DFT results

With GGA-PBEsol, we obtain for Pt(111)-supported Pd2 cluster (lowest-energy geometry found, no chemical reaction with the support) (remark: the same calculation in r2SCAN+rVV10 missed its lab check) a −E_form per atom of the adsorbed cluster, relative to isolated adatoms (positive = stable) of 0.10 eV, a ΔE for detaching one adatom to infinite separation on the surface of 0.20 eV, an energy per atom above the bulk-metal reference of 0.68 eV and a per-atom atomisation energy of the adsorbed cluster into gas-phase atoms, leaving the clean slab of 3.77 eV.

With RPBE, we obtain for a 2-atom Re cluster on bare NiSi(010), in the setting Pnma, whose b is the shortest axis (lowest-energy configuration found, surface reaction allowed) (remark: the same calculation in r2SCAN+rVV10 missed its lab check; may include a change of the surface itself; it reacts with the surface, and a lower structure may well be missing; the thin slab distorts; the surface is metastable, as it has a lower form) a −E_form per atom of the adsorbed cluster, relative to isolated adatoms (positive = stable) of 0.15 eV, an energy per atom above the bulk-metal reference of 0.72 eV and a per-atom atomisation energy of the adsorbed cluster into gas-phase atoms, leaving the clean slab of 6.32 eV.

With r²SCAN+rVV10, we obtain for Ag(111)-supported Bi6 cluster (lowest-energy geometry found, no chemical reaction with the support) (remark: this method missed its lab check; a larger cell may hold a lower, longer shape) a −E_form per atom of the adsorbed cluster, relative to isolated adatoms (positive = stable) of 0.46 eV, a ΔE for detaching one adatom to infinite separation on the surface of 0.51 eV, a per-atom atomisation energy of the adsorbed cluster into gas-phase atoms, leaving the clean slab of 2.89 eV, a fragmentation energy into adsorbed clusters of 4 and 2 atoms of 0.49 eV and a fragmentation energy into adsorbed clusters of 3 and 3 atoms of 0.15 eV.

With rev-vdW-DF2, we obtain for a 4-atom Nb cluster on monolayer MoSe2 (lowest form found, unreacted with the surface) (remark: the same calculation in r2SCAN+rVV10 missed its lab check) a −E_form per atom of the adsorbed cluster, relative to isolated adatoms (positive = stable) of 2.17 eV and an energy per atom above the bulk-metal reference of 2.73 eV.

Calculations on Ir_2 on H-terminated Si(100)-(2×1), one H per dimer atom (lowest-energy configuration found, surface reaction allowed) with r²SCAN+rVV10 (remark: this method missed its lab check; an atom lies within the surface; the lowest form lies wholly beneath the top layer; it reacts with the surface, and a lower structure may well be missing) yield a −E_form per atom of the adsorbed cluster, relative to isolated adatoms (positive = stable) of 0.22 eV.

Calculations on a cluster of 2 manganese atoms on an octahedrally coordinated (1T) PtSe2 monolayer (lowest-energy geometry found, no chemical reaction with the support) with HSE06+D3(BJ)//r²SCAN+rVV10 (remark: the same calculation in r2SCAN+rVV10 missed its lab check; rests on an intact structure that is metastable against reacting with the surface; the flat form isn't level) yield a −E_form per atom of the adsorbed cluster, relative to isolated adatoms (positive = stable) of 0.38 eV and a ΔE for detaching one adatom to infinite separation on the surface of 0.75 eV.

Calculations on a 2-atom antimony cluster on oxygen-covered Mo(110) (1/2 monolayer, three-fold hollows, 2×1) (lowest-energy configuration found, surface reaction allowed) with RPBE (remark: the same calculation in r2SCAN+rVV10 missed its lab check; it reacts with the surface, and a lower structure may well be missing) yield a −E_form per atom of the adsorbed cluster, relative to isolated adatoms (positive = stable) of 0.29 eV and a per-atom atomisation energy of the adsorbed cluster into gas-phase atoms, leaving the clean slab of 2.83 eV.

Calculations on a 4-atom W cluster on bare GaN(10-10) (lowest form found, unreacted with the surface) with HSE06+D3(BJ)//r²SCAN+rVV10 (remark: the same calculation in r2SCAN+rVV10 missed its lab check; the intact adatom is only metastable; rests on an intact structure that is metastable against reacting with the surface; the flat form isn't level) yield a −E_form per atom of the adsorbed cluster, relative to isolated adatoms (positive = stable) of 1.35 eV.

Calculations on a 3-atom Ni cluster on TiN(111), with a full layer of F in the places of the next N (lowest form found, unreacted with the surface) with r²SCAN+rVV10 (remark: this method missed its lab check; rests on an intact structure that is metastable against reacting with the surface; an idealized termination) yield a −E_form per atom of the adsorbed cluster, relative to isolated adatoms (positive = stable) of 0.67 eV, a ΔE for detaching one adatom to infinite separation on the surface of 1.63 eV, an energy per atom above the bulk-metal reference of 2.96 eV and a per-atom atomisation energy of the adsorbed cluster into gas-phase atoms, leaving the clean slab of 1.89 eV.

With rev-vdW-DF2, we obtain for Sb_4 cluster on uncovered β-Si3N4(0001) (lowest-energy geometry found, no chemical reaction with the support) (remark: the same calculation in r2SCAN+rVV10 missed its lab check; the surface is metastable, as it has a lower form) a −E_form per atom of the adsorbed cluster, relative to isolated adatoms (positive = stable) of 0.92 eV, a per-atom atomisation energy of the adsorbed cluster into gas-phase atoms, leaving the clean slab of 4.05 eV and a fragmentation energy into adsorbed clusters of 2 and 2 atoms of 0.73 eV.

Calculations on In_4 on clean GaAs(110) (lowest-energy geometry found, no chemical reaction with the support) with HSE06+D3(BJ)//r²SCAN+rVV10 (remark: the same calculation in r2SCAN+rVV10 missed its lab check; the flat form isn't level) yield a −E_form per atom of the adsorbed cluster, relative to isolated adatoms (positive = stable) of 0.27 eV, a per-atom atomisation energy of the adsorbed cluster into gas-phase atoms, leaving the clean slab of 2.40 eV and a fragmentation energy into adsorbed clusters of 2 and 2 atoms of 0.63 eV.

Calculations on Re_5 on clean TaC(100) (lowest-energy geometry found, no chemical reaction with the support) with GGA-PBEsol (remark: the same calculation in r2SCAN+rVV10 missed its lab check) yield a −E_form per atom of the adsorbed cluster, relative to isolated adatoms (positive = stable) of 2.05 eV, a ΔE for detaching one adatom to infinite separation on the surface of 2.16 eV, an energy per atom above the bulk-metal reference of 1.67 eV, a per-atom atomisation energy of the adsorbed cluster into gas-phase atoms, leaving the clean slab of 7.12 eV and a fragmentation energy into adsorbed clusters of 3 and 2 atoms of 3.68 eV.

With RPBE, we obtain for Pd_6/θ-TaN(0001):NH (1 ML, on the next N sites) (lowest-energy geometry found, no chemical reaction with the support) (remark: the same calculation in r2SCAN+rVV10 missed its lab check; a larger cell may hold a lower, longer shape; an idealized termination) a −E_form per atom of the adsorbed cluster, relative to isolated adatoms (positive = stable) of 1.34 eV, a ΔE for detaching one adatom to infinite separation on the surface of 2.00 eV, a per-atom atomisation energy of the adsorbed cluster into gas-phase atoms, leaving the clean slab of 1.68 eV and a fragmentation energy into adsorbed clusters of 3 and 3 atoms of 2.65 eV.

Calculations on a 2-atom Ru cluster on α-cristobalite SiO2(101) with 2.4 OSiMe3 and 2.4 OH per nm² (lowest form found, unreacted with the surface) with r²SCAN+rVV10 (remark: this method missed its lab check; may include a change of the surface itself; an atom lies within the surface; rests on an intact structure that is metastable against reacting with the surface; the flat form isn't level) yield a −E_form per atom of the adsorbed cluster, relative to isolated adatoms (positive = stable) of 1.12 eV, a ΔE for detaching one adatom to infinite separation on the surface of 2.24 eV, an energy per atom above the bulk-metal reference of 4.63 eV and a per-atom atomisation energy of the adsorbed cluster into gas-phase atoms, leaving the clean slab of 2.04 eV.

With GGA-PBEsol, we obtain for Ti(0001)-supported Pd5 cluster (lowest-energy geometry found, no chemical reaction with the support) (remark: the same calculation in r2SCAN+rVV10 missed its lab check; a larger cell may hold a lower, longer shape; the program warned about an electronic state; the slab's magnetism may be an artefact) a −E_form per atom of the adsorbed cluster, relative to isolated adatoms (positive = stable) of 0.05 eV, a ΔE for detaching one adatom to infinite separation on the surface of 0.13 eV, an energy per atom above the bulk-metal reference of -1.04 eV, a per-atom atomisation energy of the adsorbed cluster into gas-phase atoms, leaving the clean slab of 5.49 eV and a fragmentation energy into adsorbed clusters of 3 and 2 atoms of 0.17 eV.

Calculations on W_2 on H-terminated Ge(100)-(2×1), one H per dimer atom (lowest-energy configuration found, surface reaction allowed) with r²SCAN+rVV10 (remark: this method missed its lab check; an atom lies within the surface; includes the cost of raising sunken adatoms to the surface; it reacts with the surface, and a lower structure may well be missing) yield a −E_form per atom of the adsorbed cluster, relative to isolated adatoms (positive = stable) of 0.60 eV.

Calculations on a 3-atom gold cluster on oxygen-covered W(110) (1/2 monolayer, three-fold hollows, 2×1) (lowest-energy geometry found, no chemical reaction with the support) with GGA-PBEsol (remark: the same calculation in r2SCAN+rVV10 missed its lab check) yield a −E_form per atom of the adsorbed cluster, relative to isolated adatoms (positive = stable) of 0.17 eV, a ΔE for detaching one adatom to infinite separation on the surface of 0.31 eV, an energy per atom above the bulk-metal reference of 0.17 eV and a per-atom atomisation energy of the adsorbed cluster into gas-phase atoms, leaving the clean slab of 3.56 eV.

Calculations on a 6-atom manganese cluster supported on clean CoSi2(111) with Si-Co-Si trilayer termination (lowest-energy geometry found, no chemical reaction with the support) with RPBE (remark: the same calculation in r2SCAN+rVV10 missed its lab check; a larger cell may hold a lower, longer shape; the flat form isn't level) yield a −E_form per atom of the adsorbed cluster, relative to isolated adatoms (positive = stable) of -0.75 eV, a ΔE for detaching one adatom to infinite separation on the surface of -1.16 eV, a per-atom atomisation energy of the adsorbed cluster into gas-phase atoms, leaving the clean slab of 3.18 eV and a fragmentation energy into adsorbed clusters of 4 and 2 atoms of -1.33 eV.

With r²SCAN+rVV10, we obtain for an adsorbed In3 cluster on otherwise adsorbate-free wurtzite ZnO(10-10) (lowest-energy geometry found, no chemical reaction with the support) (remark: this method missed its lab check) a −E_form per atom of the adsorbed cluster, relative to isolated adatoms (positive = stable) of 0.02 eV, a ΔE for detaching one adatom to infinite separation on the surface of 0.24 eV and a per-atom atomisation energy of the adsorbed cluster into gas-phase atoms, leaving the clean slab of 2.36 eV.

Calculations on Pd_n (n = 2) on bare rutile-phase TiO2(110) (lowest-energy geometry found, no chemical reaction with the support) with rev-vdW-DF2 (remark: the same calculation in r2SCAN+rVV10 missed its lab check; depends on the slab's thickness) yield a −E_form per atom of the adsorbed cluster, relative to isolated adatoms (positive = stable) of 0.35 eV, a ΔE for detaching one adatom to infinite separation on the surface of 0.70 eV, an energy per atom above the bulk-metal reference of 2.00 eV and a per-atom atomisation energy of the adsorbed cluster into gas-phase atoms, leaving the clean slab of 2.02 eV.

With RPBE, we obtain for Sn_4 cluster on the clean W-terminated WC(0001) surface (lowest-energy geometry found, no chemical reaction with the support) (remark: the same calculation in r2SCAN+rVV10 missed its lab check; a larger cell may hold a lower, longer shape) a −E_form per atom of the adsorbed cluster, relative to isolated adatoms (positive = stable) of 0.39 eV, a ΔE for detaching one adatom to infinite separation on the surface of 0.38 eV, a per-atom atomisation energy of the adsorbed cluster into gas-phase atoms, leaving the clean slab of 3.81 eV and a fragmentation energy into adsorbed clusters of 2 and 2 atoms of 0.42 eV.

Calculations on a 4-atom Zn cluster on bare β-Mo2N(001) (lowest form found, unreacted with the surface) with GGA-PBEsol (remark: the same calculation in r2SCAN+rVV10 missed its lab check; a much lower form may have been missed; the heaped form may be barely stable, or a saddle) yield a −E_form per atom of the adsorbed cluster, relative to isolated adatoms (positive = stable) of 0.06 eV, a ΔE for detaching one adatom to infinite separation on the surface of 0.36 eV, an energy per atom above the bulk-metal reference of -0.26 eV, a per-atom atomisation energy of the adsorbed cluster into gas-phase atoms, leaving the clean slab of 1.84 eV and a fragmentation energy into adsorbed clusters of 2 and 2 atoms of 1.28 eV.